At the r²SCAN level, Ti4CN3 (Pm-3m) (at 7.5 GPa) shows a density of states within about 0.2 eV of the Fermi energy of 0.355 states/eV per atom.
According to AM05, SrCa3S (Pm-3m) (remark: doubtful) has a density of states within about 0.2 eV of the Fermi energy of 0.719 states/eV per atom.
At the r²SCAN level, NbSnS4 (P3m1) (on the lattice of SnPtS4) shows a density of states within about 0.2 eV of the Fermi energy of 0.425 states/eV per atom.
According to PW91, Ni2Pd (C2/c) (+1.6% biaxial strain in the (010) plane) has a density of states within about 0.2 eV of the Fermi energy of 1.655 states/eV per atom, a spin polarization ratio near the Fermi energy of -78.98 % and a max. atomic spin moment ms of 0.709 μB.
At the LDA level, Pt2Ge (P63/mmc) (at 6 GPa) shows a density of states within about 0.2 eV of the Fermi energy of 0.682 states/eV per atom.
At the rev-vdW-DF2 level, CoBiS3 (P4mm) shows a density of states within about 0.2 eV of the Fermi energy of 0.680 states/eV per atom.
According to r²SCAN, IrTi3Si4 (Pm) (-2.25% uniaxial strain along [100], other dimensions held) has a density of states within about 0.2 eV of the Fermi energy of 0.533 states/eV per atom, an E_strained − E_unstrained of 7.320 meV per atom and a longitudinal stress in uniaxial tension (+) or compression (−) of -7.337 GPa.
At the rev-vdW-DF2 level, body-centered cubic molybdenum (at 1.5 GPa) shows a density of states within about 0.2 eV of the Fermi energy of 0.637 states/eV per atom and an average Fermi velocity of 8.035 10⁵ m/s.
According to GGA-PBEsol, Al2NiRh (P4/mmm) (-3.6% biaxial strain in the (001) plane) has a density of states within about 0.2 eV of the Fermi energy of 0.343 states/eV per atom, an average Fermi velocity of 5.663 10⁵ m/s, an E_strained − E_unstrained of 18.60 meV per atom and a direction-averaged in-plane stress σip (positive for tension) of -6.359 GPa.
At the GGA-PBEsol level, GaTi6Sb (P-6m2) (at 5 GPa) shows a density of states within about 0.2 eV of the Fermi energy of 0.987 states/eV per atom.
According to LDA, Ti4O5 (I4/m) has a density of states within about 0.2 eV of the Fermi energy of 0.445 states/eV per atom.
According to GGA-PBE, Cd2SnSe2Te (Immm) (on the lattice of SnGe2Se2Te) has a density of states within about 0.2 eV of the Fermi energy of 0.203 states/eV per atom.
At the LDA level, WPbS2Se2 (P2/m) (remark: doubtful) shows a density of states within about 0.2 eV of the Fermi energy of 0.358 states/eV per atom.
According to GGA-PBE, TiRb3F6 (I4/mmm) has a density of states within about 0.2 eV of the Fermi energy of 0.568 states/eV per atom, a spin polarization ratio near the Fermi energy of 99.15 % and a max. atomic spin moment ms of 1.030 μB.
According to PW91, TiMnSi2 (Pmn21) has a density of states within about 0.2 eV of the Fermi energy of 0.532 states/eV per atom, a spin polarization ratio near the Fermi energy of 47.41 % and a max. atomic spin moment ms of 0.999 μB.
At the r²SCAN+SOC level, MoHfN2 (P-6m2) shows a density of states within about 0.2 eV of the Fermi energy of 0.399 states/eV per atom and an average Fermi velocity of 4.693 10⁵ m/s.